| crystal | symmetry | method | result |
|---|---|---|---|
| Ca3ZnMnO6 | R-3c | GW (G₀W₀@r²SCAN) | calculated least direct gap 4.74 eV; calculated band gap with spin-orbit coupling 4.62 eV; quasiparticle weight at valence top 0.73; quasiparticle weight at conduction bottom 0.72 |
| ScMgAu2Al2 | P-3m1 | r²SCAN | electrons per atom (filled shells, Sc 3d) 2.0; band centre from the Fermi level (filled shells, Sc 3d) -2.13 eV; electrons per atom (filled shells, Au 5d) 9.6; band centre from the Fermi level (filled shells, Au 5d) -5.60 eV; electrons per atom (filled shells, Al 3p) 2.8; band centre from the Fermi level (filled shells, Al 3p) -3.24 eV |
| ordered PtSn0.5Si0.5 | Pmmn | r²SCAN | absorption of a small sphere in water (400 to 700 nm) 16 μm²/μm³; absorption of a small sphere in water (700 to 1350 nm) 6.9 μm²/μm³ |
| Ba2HfO2S2 | I4/mmm | r²SCAN | bulk modulus 80 GPa |
| Y5MgAu4 | P4/mmm | r²SCAN | reflectance (450 nm) 39 %; reflectance (550 nm) 43 %; reflectance (633 nm) 52 %; reflectance (650 nm) 54 % |
| BaAgO2 | P4/mmm | r²SCAN | nearest neighbours (Ag–O) 2.14 Å; nearest neighbours (Ba–O) 2.82 Å |
| RbScSn2F8 | P-1 | HSE06 | calculated band gap 4.08 eV |
| Y6GaS4 | Cmcm | r²SCAN | formation energy -1.82 eV/atom |
| RaPb(BO3)2 | R-3 | r²SCAN | volume 14.2 Å³/atom |
| Ag2Cr2O7 | P-1 | r²SCAN | elastic constant (C11) 56.4 GPa; elastic constant (C12) 38.5 GPa; elastic constant (C13) 41.4 GPa; elastic constant (C22) 71.3 GPa; elastic constant (C23) 43.5 GPa; elastic constant (C33) 83.8 GPa |
| ScHf4Ru5 | P4/mmm | r²SCAN | unscreened plasma energy of free electrons 4.55 eV; least unscreened plasma energy over polarisations 4.18 eV; lowest plasmon 12.64 eV; sunlight absorbed by an opaque piece 48 %; daylight through a 10 nm film 24 %; width of hyperbolic range 0.00 eV |
| Y6ZnAl5 | Cmmm | r²SCAN | states at the Fermi level 0.35 per eV per atom |